DFT results

In the lab, bulk InP (F-43m) shows a band gap of 1.34 eV (298 K). Calculations on the (110) surface of zinc-blende InP (F-43m) (12.5 Å film) with GGA-PBEsol yield a calculated energy gap of 1.08 eV.